Simulation summary

monoclinic ZrO2 [P21/c], C on O's site, charge -1, spin 1/2, on the O site with 4 Zr at a mean 2.21 Å, about C1 symmetry, nucleus: Zr with 6 O at 2.07 to 2.32 Å and 1 C at 2.19 Å, 2.19 Å from the atom with the most spin by HSE (remark: this charge is never the stable one; the isotropic part is numerically unsure by about 3 MHz; the isotropic part lacks core polarization) -> isotropic ⁹¹Zr HFCC -36.5 MHz